trigonal ordered Sn<sub>0.25</sub>Si<sub>0.75</sub> (P-3m1), +3% uniaxial strain along [0001] by DFT (PBEsol) (remark: without LO-TO splitting) -> top optical phonon 446 cm-1
HgZn2Te3 (P3m1), +2.4% shear strain between [1-100] and [11-20] by HSE06 hybrid DFT (remark: without LO-TO splitting) -> top optical phonon 184 cm-1